First-principles data

According to HSE06 hybrid DFT, TaRhCoZn [F-43m] (remark: doubtful: it includes the strain energy of another functional's geometry) has a formation enthalpy of -0.51 eV/atom.

At the DFT-LDA level, Fe_Ga (site 5 of 5) in monoclinic ScGa5Al2N8 [Cm] (1 of 10 replaced) shows a calculated width of the largest electronic gap close to E_F of 0.696 eV and a calculated HOMO-LUMO gap of 0.696 eV.

According to r²SCAN+SOC, a neutral Cu vacancy (next to 2 Cu, 3 In and 4 Sn) in Cu4In3Sn [Pmm2] (32-atom cell, from the pure elements) (remark: doubtful: it includes the strain energy of another functional's geometry) has a defect formation enthalpy ΔH_f of 0.35 eV.

According to r2SCAN meta-GGA, H_i (q = 0) in rhombohedral La3Y5S8 [R-3m] (calculated in a cell of 32 atoms) has an electronic density of states near the Fermi level (within about 0.4 eV) of 0.456 states/eV per atom.

According to HSE06+SOC, MgScAlO4 [Imma] has a calculated width of the largest electronic gap close to E_F of 5.537 eV and a calculated HOMO-LUMO gap of 5.537 eV.

At the r2SCAN meta-GGA level, Cd substituting for Sn (9-fold site) in Ba3In2Sn3 [Cmcm] (8.33% Cd) shows an a of 4.958 Å, a lattice constant b of 13.32 Å, a cell length c of 17.03 Å, a mean distance between the dopant and its 2 nearest neighbours of 3.053 Å and a relative change in volume per atom of 0.235 %.

At the r2SCAN meta-GGA level, a neutral Sr vacancy in SrPtAl2 [R-3m] (32-atom cell) shows an electronic density of states near the Fermi level (within about 0.4 eV) of 0.444 states/eV per atom.

At the DFT (PBEsol) level, orthorhombic MnIrCoSi [Imm2] shows a compression modulus of 255 GPa.

At the HISS level, monoclinic Ba2InTe4 (1 0 0) [P21/m] (film 7.8 angstroms in thickness) (remark: doubtful) shows a work function Φ of 4.75 eV.

At the HSE06 hybrid DFT level, tetragonal ordered ZnS0.4Te0.6 (1 0 0) [I-4m2] (film 8.2 angstroms in thickness) shows a CBM depth below vacuum of 3.29 eV.

According to DFT (PBEsol), orthorhombic TiNiGeSi (1 0 0) [Pmn21] (film 5.8 angstroms in thickness) has a γ_surf of 1.42 J m⁻².

At the PET-OMat-S (machine-learned potential) level, the (010) surface of Ta2W4Mo [Cm] (4.5 Å film) shows a γ_surf of 2.83 J m⁻².